crystal; space group; case; functional; electron work function [eV]; observed
Y2AgSi3; P6/mmm; (20-21) surface; DFT (r2SCAN); 3.91; -
TiFeSb; F-43m; (100) slab; DFT (r2SCAN); 3.31; -
NiRh2Bi6; P21/c; (11-1) surface, no spin; DFT (r2SCAN); 4.11; -
HgNb8P4Se8; P-6m2; (0001) surface; r2SCAN+rVV10; 5.82; -
Tm2Ni3Si5; Ibam; (021) slab, spin-restricted; DFT (r2SCAN); 4.34; -
Ni4Al7Se2; R-3m; (0001) surface, no spin; DFT (r2SCAN); 3.49; -
Ag2Te2Se; R-3m; (11-1) slab; r2SCAN+rVV10; 5.17; -
Mo2GeB2; P4/mbm; (110) slab; DFT (r2SCAN); 4.32; -
CuHg; P4/nmm; (101) slab; DFT (r2SCAN); 4.11; -
Mo3Ge2Si4; Immm; (001) slab; DFT (r2SCAN); 4.51; -
Co5Ge; P-3m1; (11-21) slab; DFT (r2SCAN); 4.46; -
Ti2V2AlC3 MAX phase; -; (10-12) slab; DFT (r2SCAN); 3.77; -
TaMo2Ga2B4; Immm; (010) slab; DFT (r2SCAN); 3.96; -
Zr3Nb2Ga3C; P6_3/mcm; (11-20) slab; DFT (r2SCAN); 4.37; -
Ti4NiCd4; I4/mmm; (301) slab; DFT (r2SCAN); 4.24; -
SrSc3O5; Cmcm; (130) slab; DFT (r2SCAN); 2.31; -
ZrNiH3; Cmcm; (041) surface, no spin; DFT (r2SCAN); 4.15; -
Th4AgHg; I422; (112) surface; r2SCAN+rVV10; 3.52; -
Sc2Zr7N10; Cmcm; (130) slab; DFT (r2SCAN); 2.27; -
MoN (molybdenum mononitride); P6_3/mmc; (10-11) slab; DFT (r2SCAN); 4.55; MoN (phase not stated): work function = 5.33 eV (capacitor top electrode material)
V2Re; P42/mnm; (110) surface; DFT (r2SCAN); 4.55; -
LaNiGe2; Cmcm; (110) slab, spin-restricted; DFT (r2SCAN); 2.95; -
Rh3Ge2; P-3m1; (10-11) surface; DFT (r2SCAN); 4.74; -
La3GeSe2; Immm; (103) slab; DFT (r2SCAN); 2.74; -
VW4; I4/mmm; (105) slab; DFT (r2SCAN); 4.82; -
Ba3NTe; Cmcm; (010) slab; DFT (r2SCAN); 1.38; -
TiAl2Ge; I4/mmm; (116) slab; DFT (r2SCAN); 4.22; -
TiSi2; I4/mmm; (105) surface; DFT (r2SCAN); 4.04; TiSi2 (Fddd): work function = 3.95 eV
YbNiSn; Pnma; (210) surface, no spin; DFT (r2SCAN); 3.56; -
Li8Sr; I4/mmm; (110) slab; DFT (r2SCAN); 2.65; -
ThGe; P6_3/mmc; (11-20) slab; DFT (r2SCAN); 3.35; -
MgIr2Be2; P4/mbm; (100) surface; DFT (r2SCAN); 3.56; -